[a mean-field microkinetic model on r²SCAN+rVV10//rev-vdW-DF2 (worse than guessing on published processes)] thermal ALD of W on W(110) using W(C6H6)2 and O2, doses: 10 Pa for 2 s then 100 Pa for 10 s, with 5 s purges (remark: this model missed its lab check; the growth of metal is probably false, as such processes give oxides; the model has no sink for the precursor's carbon, so any that stays limits growth; saturation is unsure, as dense layers rebuild the surface; no growth of W, with solid WO3 favoured; that may be false, as this functional puts deposition too far uphill; the lack of growth may be false, as a ligand can't leave in the model): net growth per cycle (GPC) of W at 100 °C = 0.00 atoms/nm²